[r2SCAN] Br6 Cd1 Mn2, Se atom occupying a Br lattice site (Se_{Br}) in a sheet, 1 in every 24 substituted: substitution energy = 1.88 eV